formula	functional	remark	ΔE for moving the solute from its most stable bulk Mo site to the segregation site (negative = downhill) [eV]
W diffusion along the Σ19 (116)[1-10] symmetric tilt grain boundary in bcc Mo	PBEsol	the same calculation in r2SCAN missed its lab check	0.00